{"compound": "the Σ33 (441)[1-10] symmetric tilt grain boundary in fcc Au", "method": "PBEsol + Landauer transport", "remark": "the same calculation in r2SCAN missed its lab check", "area-normalized resistance [fΩ m²]": 0.194, "mean electron reflectance [%]": 14.7, "Landauer conductance per unit cross-sectional area [×10¹⁵ S/m²]": 0.7602}